V7Co (I4/mmm, tetragonal) | DFT (r2SCAN) | real part of the dielectric constant at a wavelength of 633 nm -8.0 | dielectric loss factor ε″ at 633 nm wavelength 29
Hf4Ni2Al5 (P2/m, monoclinic) | DFT (r2SCAN) | real part of the dielectric constant at a wavelength of 633 nm 1.5 | dielectric loss factor ε″ at 633 nm wavelength 23
Y2Zn3In3 (Pmmm, orthorhombic) | DFT (r2SCAN) | real part of the dielectric constant at a wavelength of 633 nm -12 | dielectric loss factor ε″ at 633 nm wavelength 33
SrCu2GaSi (Imm2, orthorhombic) | DFT (r2SCAN) | real part of the dielectric constant at a wavelength of 633 nm 4.2 | dielectric loss factor ε″ at 633 nm wavelength 16